When monoclinic Y5S7 in C2/m, monoclinic (r2SCAN structure, axes b < c < a) is calculated with PBEsol + Boltzmann transport with a constant mean free path (remark: not checked against measurements), the three-axis average of the transverse orbital MR at a field-mean free path product of 100 T nm is 0.90 %, the three-axis average of the transverse orbital MR at a field-mean free path product of 1000 T nm is 46 %, the longitudinal orbital MR (three-axis average, field × mean free path = 100 T nm) is 0.19 % and the longitudinal orbital MR (three-axis average, field × mean free path = 1000 T nm) is 7.9 %.

When the gas-phase dissociative ionization e⁻ + CF3CHFCHF2 → CHF2CFCF3 + H⁺ + 2 e⁻ (parent molecule: 1,1,1,2,3,3-hexafluoropropane) is calculated with B2GP-PLYP-D3(BJ)//ωB97X-D3(BJ) (remark: this method's mean absolute error is over its lab check's limit), the Eth (thermochemical, 0 K) is 17.81 eV.